Simulation summary

r2SCAN run on BaMn2Bi2 (space group I4/mmm, No. 139), under an applied pressure of 2 GPa finished: magnetization M = 0.0 Bohr magnetons per atom
HSE06 run on Rb2MnCl4Br2 (space group I4/mmm, No. 139) finished: magnetization M = 0.3 Bohr magnetons per atom
HSE03 run on LaMnFeSi2 (space group I-4m2, No. 119) finished: magnetization M = 1.4 Bohr magnetons per atom
HSE06 run on BaCrNiAs2 (space group I-4m2, No. 119) (remark: doubtful) finished: magnetization M = 0.4 Bohr magnetons per atom